formula & space group & system & theory & remark & result \\
\hline
ferroelectric orthorhombic HfO$_2$ & - & carbon–silicon complex (C$_{O}$–Si$_{Hf}$), charge +1, at a 4-fold site of O, C1 symmetry, local vibrational mode: the 4th highest of 4 & r²SCAN & its lab check passed, but had no case like this; may lie within the host's longitudinal optical band & harmonic vibrational frequency 820 cm⁻¹; ω$_{harm}$ (¹²C → ¹³C at the defect's C) 816 cm⁻¹; wavenumber ν̃ in the harmonic approximation (Si-30 replacing Si-28 on the defect's Si site) 812 cm⁻¹ \\
cubic Sc$_2$O$_3$ & Ia$\bar{3}$ & nitrogen–vacancy complex (N$_{O}$–V$_{Sc}$), charge +4, C1 symmetry, local vibrational mode: the highest of 5 found about its light atoms & r²SCAN & its lab check passed, but had no case like this & harmonic vibrational frequency 1499 cm⁻¹; harmonic wavenumber after ¹⁴N → ¹⁵N isotopic substitution at the defect N atom 1464 cm⁻¹; harmonic wavenumber after ¹⁶O → ¹⁸O isotopic substitution of one oxygen atom 1.23 Å from the defect's nitrogen 1484 cm⁻¹ \\
amorphous Si$_3$N$_4$ surface carrying 4.3 × 10¹⁴ NH$_2$/cm² and 4.3 × 10¹⁴ NH/cm² & - & band of the Si-N stretch of NH2 bonded to Si (the lower in wavenumber of 2 such; 2 modes per cell) at the reacting site after the step N-H* + SiMe3(NMe2) → N-SiMe3* + HNMe2, 1.2 nm² cell & GGA-PBEsol & such values missed their lab check in r2SCAN+rVV10; one small patch, and a learned potential made the glass; the product may have lower forms & intensity-weighted band center in the harmonic approximation 786 cm⁻¹ \\
otherwise H-covered Si0.25Ge0.75(001)-2×1 & - & band of the symmetric stretch of H bonded to B and Si (mixed with the antisymmetric stretch of H bonded to B and Si; one mode per cell) at the reacting site after the step B2H6(g) → BH3* + BH3(g) (at the two atoms of one dimer (bare Si and bare Si)), 2.5 nm² cell & r2SCAN+rVV10 & the product may have lower forms & harmonic frequency 1715 cm⁻¹; harmonic frequency with H replaced by D 1234 cm⁻¹ \\
α-cristobalite SiO$_2$(101) surface with 4.9 single silanol groups per nm² & - & gain peak (mostly the O-H stretch of hydrogen-bonded OH bonded to Si) in the infrared difference spectrum (after less before, reacting groups only, field normal to the surface, 20 cm-1 line width) of the step O-HfCl3* + MeOH → O-HfCl2(OMe)* + HCl (earlier: HfCl4 binds at O-H and loses Cl as HCl), 1.6 nm² cell & r2SCAN+rVV10 & such values missed their lab check in r2SCAN+rVV10; the product may have lower forms & harmonic frequency 3420 cm⁻¹ \\
Ru(0001), with a quarter layer of O in hcp hollows (2×2) & - & band of the antisymmetric deformation of CH3 bonded to C (mixed with the umbrella of CH3 bonded to C; the lower in wavenumber of 2 such; one mode per cell) at the reacting site after the step ZnEt2 → ZnEt* + Et*, 1.0 nm² cell & rev-vdW-DF2 & such values missed their lab check in r2SCAN+rVV10; the product may have lower forms & harmonic frequency 1318 cm⁻¹ \\
amorphous InGaZnO$_4$ surface carrying 6.9 × 10¹⁴ OH/cm² & - & band of the bend of OH bonded to Ga and In (the higher in wavenumber of 2 such; one mode per cell) at the reacting site before the step O-H* + Si(OEt)4 → O-Si(OEt)3* + EtOH, 1.2 nm² cell & GGA-PBEsol & such values missed their lab check in r2SCAN+rVV10; one small patch, and a learned potential made the glass & harmonic frequency 922 cm⁻¹ \\
Ir(111) with no preadsorbed species & - & band of the symmetric Ir-N stretch of NH2 bonded to two Ir (2 modes per cell) at the reacting site after the step N2H4 → NH2* + NH2* (N2H4 dissociates at its N-N bond), 1.0 nm² cell & r2SCAN+rVV10 & such values missed their lab check in r2SCAN+rVV10; the product may have lower forms & intensity-weighted band center in the harmonic approximation 546 cm⁻¹; harmonic frequency with H replaced by D 512 cm⁻¹ \\
zinc-blende GaAs & - & boron–copper complex (B$_{Ga}$–Cu$_{Ga}$), charge -2, Cs symmetry, local vibrational mode: the 3rd highest of 3 & PBEsol at r2SCAN's lattice & - & harmonic vibrational frequency (64-site supercell, single k-point) 465 cm⁻¹ \\
Mo(110), with half a layer of O in threefold hollows (2×1) & - & band of the symmetric N-H stretch of weakly hydrogen-bonded NH2 bonded to two Mo (one mode per cell) at the reacting site after the step NH3 → NH2* + H* (NH3 dissociates at a bond to H), 1.1 nm² cell & GGA-PBEsol & such values missed their lab check in r2SCAN+rVV10; the product may have lower forms & harmonic frequency 3281 cm⁻¹ \\
zinc-blende InP & F$\bar{4}$3m & cadmium–nitrogen complex (Cd$_{In}$–N$_{P}$), charge -1, C3v symmetry, local vibrational mode: the 2nd highest of 2 & HSE06 at r2SCAN's lattice & - & harmonic vibrational frequency (64-site supercell, single k-point) 400 cm⁻¹ \\
cubic GaP & - & sulfur–hydrogen complex (S$_{P}$–H$_{i}$), charge 0, C3v symmetry, local vibrational mode: the 2nd highest of 3 found about its light atoms, a bend or wag of H across its bond to Ga, 2-fold degenerate & HSE06 at r2SCAN's lattice & - & harmonic vibrational frequency (64-site supercell, single k-point) 820 cm⁻¹ \\
corundum (Al$_2$O$_3$) & - & carbon–lanthanum complex (C$_{Al}$–La$_{Al}$), charge -1, C1 symmetry, local vibrational mode: the 2nd highest of 2, an asymmetric O-C-O stretch & RPBE at r2SCAN's lattice & its lab check passed, but had no case like this & harmonic vibrational frequency 1004 cm⁻¹ \\
2H-WS$_2$ & - & nitrogen–niobium complex (N$_{S}$–Nb$_{W}$), 2H polytype, at the measured lattice, charge 0, Cs symmetry, local vibrational mode: the 2nd highest of 5 & HSE & - & harmonic vibrational frequency 598 cm⁻¹ \\
bixbyite In$_2$O$_3$ & Ia$\bar{3}$ & molybdenum–oxygen complex (Mo$_{In}$–O$_{i}$), charge +1, C1 symmetry, local vibrational mode: the highest of 6, mainly a stretch of Mo-O & PBEsol at r2SCAN's lattice & its lab check passed, but had no case like this & harmonic vibrational frequency 813 cm⁻¹ \\
alpha-quartz GeO2 & P3121 & N on O's site next to interstitial H, charge 0, C1 symmetry, local vibrational mode: the 2nd highest of 3, a bend or wag of H across its bond to N & HSE06 at r2SCAN's lattice & - & harmonic vibrational frequency 1247 cm⁻¹ \\